First-principles data

C$_{7}$H$_{3}$IN$_{4}$ (P2$_{1}$), pressurized to 1.5 GPa | rVV10 (remark: doubtful) | direction-averaged hole mass m$_{h}$ (harmonic mean) 1.220 m0
B$_{2}$Al$_{3}$InN$_{6}$ (P1) | DFT (PBEsol) (remark: doubtful) | direction-averaged hole mass m$_{h}$ (harmonic mean) 0.703 m0
CO$_{2}$ (Pbcn), pressurized to 4.5 GPa | PBEsol+D3(BJ) (remark: doubtful) | direction-averaged hole mass m$_{h}$ (harmonic mean) 2.312 m0
CH$_{2}$N$_{4}$ (P1) | r2SCAN+D3(BJ) (remark: doubtful) | direction-averaged hole mass m$_{h}$ (harmonic mean) 2.363 m0
Ta$_{2}$MoO$_{8}$ (Cmm2) | GLLB-SC | direction-averaged hole mass m$_{h}$ (harmonic mean) 2.552 m0
MgCu$_{2}$HfTe$_{4}$ (I-42m) | WC (remark: doubtful) | direction-averaged hole mass m$_{h}$ (harmonic mean) 0.926 m0
Mg$_{5}$ZnSe$_{3}$Te$_{3}$ (P3m1) | r2SCAN meta-GGA | direction-averaged hole mass m$_{h}$ (harmonic mean) 0.387 m0
BaLuAuS$_{2}$Te (Cmcm) | DFT (PBEsol) | direction-averaged hole mass m$_{h}$ (harmonic mean) 0.455 m0
K5AgO2Te (P4/mmm) | r2SCAN meta-GGA | direction-averaged hole mass m$_{h}$ (harmonic mean) 2.001 m0 | Hill shear modulus 11.58 GPa | E$_{VRH}$ 30.03 GPa | single-crystal elastic constant C11 44.86 GPa | single-crystal elastic constant C12 9.07 GPa
CuBiTe3 (Cmc21) | r2SCAN meta-GGA | direction-averaged hole mass m$_{h}$ (harmonic mean) 0.388 m0
Ga$_{2}$Al$_{2}$AsSb$_{3}$ (C2) | DFT (PBEsol) | direction-averaged hole mass m$_{h}$ (harmonic mean) 0.117 m0 | Hill shear modulus 32.16 GPa | E$_{VRH}$ 81.14 GPa | Hill-averaged Poisson ratio 0.261 | H$_{V}$ (empirical estimate) 4.857 GPa
CsBi4Te6 (C2/m), +2% biaxial strain in the (100) plane | DFT (PBEsol) | direction-averaged hole mass m$_{h}$ (harmonic mean) 0.159 m0 | energy difference ΔE with respect to the unstrained lattice 5.699 meV per atom | mean in-plane stress σ$_{∥}$ (positive = tensile) 1.196 GPa
ScInSi$_{2}$O$_{7}$ (Imma), -2% biaxial strain parallel to (001) | DFT (PBEsol) (remark: doubtful) | direction-averaged hole mass m$_{h}$ (harmonic mean) 1.100 m0
Ba$_{2}$Cu$_{2}$Cd$_{2}$Te$_{5}$ (P1), ordered P1 structure with 59% unlike-atom pairs | DFT (PBEsol) | direction-averaged hole mass m$_{h}$ (harmonic mean) 0.341 m0 | Hill shear modulus 12.95 GPa | E$_{VRH}$ 34.33 GPa | frequency of the highest optical mode at Γ in the computed cell 172.1 1/cm | energy per atom referenced to the C2/m atomic arrangement 22.04 meV per atom | Hill-averaged Poisson ratio 0.326
Ga5Al3Sb6As2 (Cm) | DFT (PBEsol) | direction-averaged hole mass m$_{h}$ (harmonic mean) 0.089 m0
SrPbO$_{2}$ (P-3m1) | DFT (PBEsol) | direction-averaged hole mass m$_{h}$ (harmonic mean) 0.727 m0 | Hill shear modulus 27.27 GPa | E$_{VRH}$ 74.52 GPa | single-crystal elastic constant C11 119.8 GPa | single-crystal elastic constant C12 90.95 GPa
tetragonal scheelite BiVO$_{4}$ (I4$_{1}$/a) | TASK | direction-averaged hole mass m$_{h}$ (harmonic mean) 1.209 m0
C$_{8}$H$_{8}$N$_{2}$O$_{2}$ (C2/c), pressurized to 3 GPa | HSE06+D3 (remark: doubtful) | direction-averaged hole mass m$_{h}$ (harmonic mean) 2.648 m0
Bi$_{3}$SbSe$_{3}$ (P2$_{1}$/m) | DFT (PBEsol) | direction-averaged hole mass m$_{h}$ (harmonic mean) 0.106 m0
MgNbOsAl (F-43m) | r2SCAN meta-GGA (remark: doubtful) | direction-averaged hole mass m$_{h}$ (harmonic mean) 0.489 m0
C$_{14}$H$_{8}$O$_{2}$ (P2$_{1}$/c), pressurized to 1 GPa | HSE06+D3 (remark: doubtful) | direction-averaged hole mass m$_{h}$ (harmonic mean) 2.421 m0
ZrSnPtS6 (P-31c) | GLLB-SC | direction-averaged hole mass m$_{h}$ (harmonic mean) 1.481 m0
BP (P6$_{3}$/mmc), -1.5% biaxial strain parallel to (0001) | DFT-LDA | direction-averaged hole mass m$_{h}$ (harmonic mean) 0.282 m0
NICl6 (P-421m) | r2SCAN+D3(BJ) (remark: doubtful) | direction-averaged hole mass m$_{h}$ (harmonic mean) 3.301 m0